First-principles data

rev-vdW-DF2 predicts that MoO$_{2}$Br* → MoOBr* + O* on Mo(110) (remark: this method missed its lab check; the saddle has no imaginary mode on a rigid slab; the saddle is mainly another motion than the bond's breaking) has an E$_{a}$ from the adsorbed reactant of 0.34 eV.
rev-vdW-DF2 predicts that the reaction WOCl4(g) → W(s) + 2 Cl2(g) + 1/2 O2(g) (remark: this method missed its lab check, putting depositions too far uphill) has a reaction energy from total electronic energies of 7.20 eV, a thermodynamic driving force as ΔG of reaction at 200 °C, each gas at 1 bar of 6.21 eV, a thermodynamic driving force as ΔG of reaction at 300 °C, each gas at 1 bar of 6.02 eV and a thermodynamic driving force as ΔG of reaction at 400 °C, each gas at 1 bar of 5.83 eV.
RPBE//rev-vdW-DF2 predicts that Al(CH$_{3}$CH(CH$_{2}$)CH$_{3}$)2* → Al(CH$_{3}$CH(CH$_{2}$)CH$_{3}$)* + CH$_{3}$CH(CH$_{2}$)CH$_{3}$* on the Al/Ni-terminated NiAl(110) surface (remark: this method puts whole depositions too far uphill) has a surface reaction energy ΔE, each adsorbate in its own cell of 0.24 eV.
r²SCAN+rVV10//rev-vdW-DF2 gives the reaction Al(C2H5)* → Al* + C2H5* on Al/Sc-terminated Al3Sc(111) precovered with 13.8 Al per nm² (1.16 nm² cell) (remark: the same calculation in rev-vdW-DF2 missed its lab check on clean surfaces' barriers; the saddle has no imaginary mode on a rigid slab) an E$_{a}$ from the adsorbed reactant of 0.96 eV, a reverse activation energy relative to the separately adsorbed products of 0.59 eV and a change in transition-state energy from the clean surface, with both energies relative to the gas of 0.05 eV.